DFT results

Q: What does ωB97M-V//ωB97X-D3(BJ) give for the gas-phase dissociative electron attachment e⁻ + Mg(EtCp)2 → Mg(EtCp) + EtCp⁻ (remark: not checked against measurements)?
A: The thermochemical threshold at 0 K is 1.85 eV.